| crystal | space group | case | method | remark | result |
|---|---|---|---|---|---|
| TaLaSrBaO₆ | Cm, monoclinic | +1.5% uniaxial strain along [001] | sX-LDA | - | theoretical smallest direct gap 4.981 eV |
| tetragonal perovskite ZrSrO₃ | - | - | HSE06 | - | theoretical smallest direct gap 5.302 eV |
| Al₅Sb₃Te₃ | Pmm2, orthorhombic | - | HSE06 | - | theoretical smallest direct gap 1.603 eV |
| Si₂H₂Cl₄ | P2₁/c, monoclinic | - | evGW0@r2SCAN | - | theoretical smallest direct gap 7.722 eV |
| C₄H₉PO₄S | Pc, monoclinic | +3% uniaxial strain along [001] | HSE06+D3(BJ) | - | theoretical smallest direct gap 5.443 eV; hole mass (harmonic mean over directions) 1.825 m_e |
| C₂₈H₁₆S₂ | P2₁/c, monoclinic | at 3 GPa | HISS | - | theoretical smallest direct gap 2.880 eV |
| C6H4ClNO | P21 | - | HSE06+D3(BJ) | doubtful: the cell isn't fully relaxed | theoretical smallest direct gap 2.556 eV; hole mass (harmonic mean over directions) 6.159 m_e |
| Ga4Al2AsSb5 | C2 | +1% biaxial strain in the (001) plane, other dimensions held | rev-vdW-DF2 | doubtful: the gap is so narrow that the bands may be crossed or inverted | theoretical smallest direct gap 0.139 eV |